Computed values

[r2SCAN] MoSiP (space group P4/nmm): compression modulus = 190 GPa
[HSE06] Zn2SnTe4 (space group I-4): volume = 32.4 Å³/atom
[r2SCAN] Li2UO4 (space group C2/m): net magnetic moment μ = 0.00 μB/atom
[PBEsol] PdAu2O4 (space group Cmmm): volume = 14.6 Å³/atom
[r2SCAN] LiSr2Fe2N3 (space group C2/c): electron effective mass m* = 1.60 m_e
[r2SCAN+rVV10, averaged at 300 K] TlAgI2 (space group I4/mcm): average effective mass of holes = 0.84 m_e
[HSE06, of the electrons alone, at long wavelengths] Pb2TeO5 (space group C2/c): birefringence = 0.080, optical index n = 2.218
[r2SCAN] In3SbTe2 (space group P-3m1): volume = 29.4 Å³/atom
[r2SCAN] Li4Al3Ge3O12I sodalite: hydrostatic piezoelectric coefficient dh = 0.0 pC/N, largest shear component of the piezoelectric tensor dij = 4.2 pC/N, maximum thickness-shear mode (TSM) coupling k² = 1.4 %
[r2SCAN] BiThN (space group P4/nmm): crystal density = 10.40 g/cm^3, ΔE vs. competing phases = 42 meV per atom, crystal binding energy relative to isolated atoms = 5.73 eV per atom, DOS(EF) = 0.16 per eV per atom
[r2SCAN] Sn2Ta2O7 (space group Cc): calculated Kane energy EP of the lowest direct interband transition = 0.33 eV
[HSE06] In3ICl2 (space group Cmcm): calculated minimum direct band gap = 1.79 eV